{"formula": "K2CuNbSe4", "sg": "Fddd, orthorhombic", "xc": "DD-r2SCANH with spin-orbit coupling", "DD-r2SCANH minimum direct gap minus fundamental gap [eV]": 0.18}
{"formula": "Ag2CuPSe4", "sg": "I-4, tetragonal", "xc": "DD-r2SCANH with spin-orbit coupling", "DD-r2SCANH minimum direct gap minus fundamental gap [eV]": 0.00}
{"formula": "ZnAlSbTe", "sg": "R3m, rhombohedral", "xc": "DD-r2SCANH with spin-orbit coupling", "DD-r2SCANH minimum direct gap minus fundamental gap [eV]": 0.00}
{"formula": "SrZrSe3", "sg": "Pnma", "xc": "DD-r2SCANH with spin-orbit coupling", "DD-r2SCANH minimum direct gap minus fundamental gap [eV]": 0.00}
{"formula": "melilite-type Ba2ZnGe2O7", "xc": "DD-r2SCANH with spin-orbit coupling", "DD-r2SCANH minimum direct gap minus fundamental gap [eV]": 0.09}
{"formula": "La2Si3O9", "sg": "P63/m, hexagonal", "xc": "DD-r2SCANH with spin-orbit coupling", "DD-r2SCANH minimum direct gap minus fundamental gap [eV]": 0.24}
{"formula": "Li3ScI6", "sg": "C2, monoclinic", "xc": "DD-r2SCANH with spin-orbit coupling", "DD-r2SCANH minimum direct gap minus fundamental gap [eV]": 0.15}
{"formula": "Ag2Al2Te3Se", "sg": "C2, monoclinic", "xc": "DD-r2SCANH with spin-orbit coupling", "DD-r2SCANH minimum direct gap minus fundamental gap [eV]": 0.00}
{"formula": "SmScO3", "sg": "Pnma", "xc": "DD-r2SCANH", "remark": "4f levels left out", "DD-r2SCANH minimum direct gap minus fundamental gap [eV]": 0.00}
{"formula": "BaSiN2", "sg": "Cmce, orthorhombic", "xc": "DD-r2SCANH with spin-orbit coupling", "DD-r2SCANH minimum direct gap minus fundamental gap [eV]": 0.17}
{"formula": "BaSrLaBiO6", "sg": "P-1, triclinic", "xc": "DD-r2SCANH with spin-orbit coupling", "DD-r2SCANH minimum direct gap minus fundamental gap [eV]": 0.38}
{"formula": "In4AsP3", "sg": "Amm2", "xc": "DD-r2SCANH with spin-orbit coupling", "DD-r2SCANH minimum direct gap minus fundamental gap [eV]": 0.00}
{"formula": "MgBeSi2As4", "sg": "I-4, tetragonal", "xc": "DD-r2SCANH with spin-orbit coupling", "DD-r2SCANH minimum direct gap minus fundamental gap [eV]": 0.00}
{"formula": "OsSi2", "sg": "Cmce, orthorhombic", "xc": "DD-r2SCANH with spin-orbit coupling", "DD-r2SCANH minimum direct gap minus fundamental gap [eV]": 0.12}
{"formula": "Ca3Si8P14", "sg": "P21/c, monoclinic", "xc": "DD-r2SCANH", "DD-r2SCANH minimum direct gap minus fundamental gap [eV]": 0.42}
{"formula": "Ge4Se3S", "sg": "P-1, triclinic", "xc": "DD-r2SCANH with spin-orbit coupling", "DD-r2SCANH minimum direct gap minus fundamental gap [eV]": 0.00}
{"formula": "Sc2Ti2O7", "sg": "Fd-3m, cubic", "xc": "DD-r2SCANH", "DD-r2SCANH minimum direct gap minus fundamental gap [eV]": 0.02}
{"formula": "KLaSi(CN2)4", "sg": "P21212", "xc": "DD-r2SCANH with spin-orbit coupling", "DD-r2SCANH minimum direct gap minus fundamental gap [eV]": 0.00}
{"formula": "Cu2InBS4", "sg": "I-4, tetragonal", "xc": "DD-r2SCANH with spin-orbit coupling", "DD-r2SCANH minimum direct gap minus fundamental gap [eV]": 0.00}
{"formula": "MgHgZn2Se4", "sg": "I-42m, tetragonal", "xc": "DD-r2SCANH with spin-orbit coupling", "DD-r2SCANH minimum direct gap minus fundamental gap [eV]": 0.00}
{"formula": "BaBiO(BO3)", "sg": "Pnma, orthorhombic", "xc": "DD-r2SCANH with spin-orbit coupling", "DD-r2SCANH minimum direct gap minus fundamental gap [eV]": 0.15}
{"formula": "K2GeSe3", "sg": "P-1, triclinic", "xc": "DD-r2SCANH with spin-orbit coupling", "DD-r2SCANH minimum direct gap minus fundamental gap [eV]": 0.14}
{"formula": "RbV3O8", "sg": "P21/m", "xc": "DD-r2SCANH with spin-orbit coupling", "DD-r2SCANH minimum direct gap minus fundamental gap [eV]": 0.14}
{"formula": "Cu2GaAlS4", "sg": "I-4, tetragonal", "xc": "DD-r2SCANH with spin-orbit coupling", "DD-r2SCANH minimum direct gap minus fundamental gap [eV]": 0.00}